Simulation summary

CsNbO₃ (C2/m) was studied in r2SCAN, where its calculated density equals 4.92 g/cm³ and its atomization energy per atom equals 5.77 eV atom⁻¹.